First-principles data

Compound	Symmetry	System	Theory	Remark	Result
PdAuNiSn2	P3m1	-	rMS-RPBEl	-	enthalpy of formation -0.30 eV atom⁻¹
tetragonal MgO2Zn	P4/mmm	-1% [110] uniaxial strain	PET-OMAD-S (machine-learned potential)	-	strain energy 0.597 meV per atom; uniaxial tensile stress (negative in compression) -2.038 GPa
tetragonal LiPt2Ru	P4/mmm	-	PET-OMAD-S (machine-learned potential)	-	volume per atom 14.0 Å³ per atom
trigonal Ag4AuIn	P3m1	-	r2SCAN	-	a-axis length 3.005 angstrom; cell parameter along the c axis 14.06 angstrom; density 11.22 g cm⁻³; average nearest-neighbor distance ⟨d_NN⟩ 2.896 angstrom
rhombohedral CSSc2	R-3m	fixed Sc2NS cell	PBEsol	-	N(E) within ~0.2 eV of E_F 0.086 states/eV per atom; Drude ħω_p (rms average over x, y and z) 2.246 eV; in-plane Drude plasma frequency 2.356 eV; direction-averaged ρλ 58.33 10⁻¹⁶ Ω m²; ρ_0λ within the basal plane 53.90 10⁻¹⁶ Ω m²
TiAlGe	P-62m	on the lattice of ScAlGe	r2SCAN	-	N(E) within ~0.2 eV of E_F 0.511 states/eV per atom; spin polarisation near the Fermi level 8.01 %; maximum atom-resolved spin moment 0.593 Bohr magnetons
monoclinic BrI4InK4	Cm	-	WC	doubtful: it includes the strain energy of another functional's geometry	formation energy referenced to the I4/m phases of K4InBr5 and K4InI5 4.251 meV per atom
NaCaCdAs	F-43m	-	MS2	-	volume per atom 24.1 Å³ per atom
PbCdSn2Se4	C2/m	-	HSE06	-	volume per atom 26.9 Å³ per atom
rhombohedral Cd5SSe3Te	R3m	-	Stillinger-Weber (force field)	-	bulk modulus B 51 GPa
zincblende beryllium selenide	-	under biaxial strain of -1.6% in the (110) plane	GFN1-xTB (tight binding)	-	volume per atom 16.6 Å³ per atom
In2Ga2PAs3	Fmm2	-	HSE06	-	highest Γ-point phonon frequency of the simulation cell 330.5 1/cm